{"compound": "tetragonal Sc2TaW5Re", "space_group": "I4mm, no. 107", "method": "r2SCAN meta-GGA", "mass density [g/cc]": 14.45, "energy relative to the most stable decomposition products [meV/atom]": 53, "energy of cohesion [eV per atom]": 7.11, "electronic density of states at the Fermi level N(EF) [per eV per atom]": 0.35}
{"compound": "tetragonal Al2SbP", "space_group": "I-42d, no. 122", "method": "r2SCAN meta-GGA", "effective static dielectric constant seen by a point charge": 10.9}
{"compound": "tetragonal Na2ZnGeTe4", "space_group": "I-4, no. 82", "method": "HSE06 hybrid DFT", "calculated smallest valence-to-conduction band separation at the same k-point [eV]": 2.03, "calculated band gap with SOC [eV]": 1.62}
{"compound": "orthorhombic CaHg2O2", "space_group": "Cmc2_1, no. 36", "method": "r2SCAN meta-GGA", "calculated band-gap energy [eV]": 1.83}
{"compound": "tetragonal NbMn2Co4Sb4", "space_group": "P4/mmm, no. 123", "method": "r2SCAN meta-GGA", "mass density [g/cc]": 7.24, "energy relative to the most stable decomposition products [meV/atom]": 215, "energy of cohesion [eV per atom]": 3.84, "electronic density of states at the Fermi level N(EF) [per eV per atom]": 0.24}
{"compound": "monoclinic SnNb2SeS4", "space_group": "P2_1/c, no. 14", "method": "r2SCAN+rVV10", "shear modulus G [GPa]": 23, "elastic modulus [GPa]": 58}
{"compound": "monoclinic Na3SrBiO5", "space_group": "C2/m, no. 12", "method": "HSE06 hybrid DFT", "calculated band-gap energy [eV]": 2.98}
{"compound": "Ta3VOs4Ir4Zn4", "space_group": "P-43m", "method": "r2SCAN meta-GGA", "shear modulus G [GPa]": 133, "elastic modulus [GPa]": 345}
{"compound": "tetragonal ZnGeN2", "space_group": "P-4m2, no. 115", "method": "RPA on RPBE's orbitals, for r2SCAN's lowest face", "surface energy γ (RPA) [J/m^2]": 2.01}
{"compound": "orthorhombic Ac4O3I4", "space_group": "Pmm2, no. 25", "method": "rev-vdW-DF2", "net magnetic moment μ [μB/atom]": 0.00}
{"compound": "hexagonal ScOI", "space_group": "P6cc, no. 184", "system": "chromium dopant on a scandium site (Cr_Sc)", "method": "derived from HSE06, and from the study of a defect (r2SCAN+rVV10, against HSE06's band edges)", "energy separation between the chromium acceptor level and the closer band edge [eV]": 1.73}
{"compound": "trigonal ZnH(OH)", "space_group": "P3m1, no. 156", "method": "r2SCAN+rVV10", "heat of formation [eV per atom]": -0.74}
{"compound": "tetragonal Zn2GeTe4", "space_group": "I-42m, no. 121", "system": "(1 0 1) facet", "method": "r2SCAN+rVV10", "γ_surf [J/m^2]": 0.40}
{"compound": "monoclinic TiV5C3", "space_group": "C2/m, no. 12", "system": "(0 0 1) facet", "method": "r2SCAN+rVV10", "E_vac − EF [eV]": 4.70}
{"compound": "triclinic Zn15PtHf16O48", "space_group": "P1, no. 1", "method": "HSE06 hybrid DFT", "atomic volume [Å^3/atom]": 11.7}
{"compound": "MgZn4S5", "space_group": "P3m1", "method": "HSE06 hybrid DFT", "calculated band-gap energy [eV]": 3.45}
{"compound": "orthorhombic Mn8Si2B3", "space_group": "Pmmn, no. 59", "system": "(0 0 1) facet", "method": "RPBE", "N adsorption energy (RPBE) [eV]": -0.92}
{"compound": "tetragonal Zr2GeO2S", "space_group": "P4/nmm, no. 129", "method": "r2SCAN meta-GGA", "heat of formation [eV per atom]": -2.35}
{"compound": "tetragonal Zr3As", "space_group": "P4_2/n, no. 86", "system": "(1 3 0) facet", "method": "r2SCAN meta-GGA", "E_vac − EF [eV]": 3.47}
{"compound": "orthorhombic Li2Cu2SiTe4", "space_group": "Pnma, no. 62", "system": "hydrogen at an interstitial site (H_i)", "method": "r2SCAN, against HSE06's band edges", "donor transition level below the conduction band minimum [eV]": 0.91, "EA − EV [eV]": 0.37, "min(ET − EV, EC − ET) for the deepest defect level [eV]": 0.37, "formation energy of H_i⁺ at the VBM [eV]": 1.28}
{"compound": "trigonal Tl3Hf7TaSb4S24", "space_group": "P312, no. 149", "method": "r2SCAN meta-GGA", "net magnetic moment μ [μB/atom]": 0.00}
{"compound": "tetragonal LiPd4", "space_group": "I4/m, no. 87", "method": "r2SCAN meta-GGA", "heat of formation [eV per atom]": -0.19}
{"compound": "orthorhombic MgZnAs2", "space_group": "Pca2_1, no. 29", "method": "r2SCAN+rVV10", "shear modulus G [GPa]": 32, "elastic modulus [GPa]": 82}
{"compound": "YPtIn", "space_group": "P-62m", "method": "r2SCAN meta-GGA", "atomic volume [Å^3/atom]": 21.7}